Calculated properties

formula  space group  method  number of electrons in occupied 5p states per Cs atom  occupied Cs 5p band center relative to the Fermi level [eV]  number of electrons in occupied 3d states per Cu atom  occupied Cu 3d band center relative to the Fermi level [eV]  number of electrons in occupied 2p states per F atom  occupied F 2p band center relative to the Fermi level [eV]
CsCu$_3$F$_{12}$Na$_4$  #204  r2SCAN  5.9  -5.98  8.9  -2.16  5.7  -3.24